Simulation summary

[r2SCAN+rVV10//rev-vdW-DF2] the reaction Ru(acac)3* → Ru(CH3C(O)CHC(CH2)O)(acac)2* + H* on Ru(10-15) precovered with 5.9 CO per nm², 1.69 nm² cell, acac: acetylacetonate (remark: the same calculation in rev-vdW-DF2 missed its lab check on clean surfaces' barriers; any barrier to entering the layer is left out): ETS − E(gas-phase reactant) = -5.19 eV
[r2SCAN+rVV10] clean InAs(110), band of the Hf-Cl stretch of Cl bonded to Hf (the lower in wavenumber of 2 such; one mode per cell) at the reacting site after the step HfCl4 → HfCl3* + Cl*, lateral cell size 1.6 nm² (remark: the product may have lower forms): avg. bond length (stretching bonds) = 2.333 Å
[DFT-r2SCAN] CoSi₂ (cobalt disilicide) (Fm3̄m, no. 225), Sb_Si defect: net Bader charge of antimony = 0.32 e, atomic magnetic moment of antimony = 0 μ_B, closest Sb-Co contact = 2.40 Å, closest Sb-Si contact = 2.75 Å
[LDA + Kubo-Greenwood on PBEsol geometries] Ta₃₆Ti₂₄N₄₀ in amorphous form, simulated melt quench, clamped nuclei (remark: the same calculation in r2SCAN missed its lab check on glasses; one sample is partly crystalline; a learned potential made the glass): electrical resistivity in the T → 0 limit = 216 μΩ-cm
[r2SCAN+rVV10//rev-vdW-DF2] adsorbed CH₂C(O)CHC on Al-terminated Ni₂Al₃(101̄1) (remark: the same calculation in rev-vdW-DF2 missed its lab check): formation energy E_f with respect to gaseous CH₄, H₂O and H₂ = 2.99 eV
[DFT-r2SCAN] interstitial O near the interface of SiO₂ on the polar faces of GaN, 6.2 Å into the amorphous SiO2 from interface 1, the Ga face, (0001), of GaN against SiO2, bonded to 1 O + 1 Si at charge +1, bonded to 1 Ga + 1 Si at charge -2, Fermi level at the VBM of GaN, against O2 molecules (remark: one site in one model; not checked against measurements): E_form(q = 0) = 1.66 eV
[DFT-r2SCAN] amorphous multicomponent oxide with In, Ga and Zn cations in a mole ratio of 3:1:1, O atom (bonded to 1 In, 1 Ga and 1 Zn; 3.82 Å from the defect) at interstitial H (charge +1; as a hydroxyl; nearest metals In at 2.3 Å, In at 2.6 Å, In at 2.7 Å, In at 2.9 Å and In at 3.3 Å) (remark: not checked against measurements; a learned potential made the glass; includes a lasting rearrangement of the glass; without the cell's charged background, about 0.2 eV higher per unit of positive charge; with the core hole its sign may differ): O 1s XPS binding energy shift (initial-state approximation) referenced to the mean of all O sites in the defect-free film = -0.20 eV, initial-state O 1s core-level binding energy shift relative to the same atom in the defect-free structure = -0.03 eV
[RPBE] V at the Σ11 (332)[11̄0] STGB in bcc Mo, 1 solute atom per 0.93 nm² (remark: the same calculation in r2SCAN missed its lab check): impurity segregation energy from substitutional solution in bulk molybdenum, energetically most favourable site (negative if bound) = 0.06 eV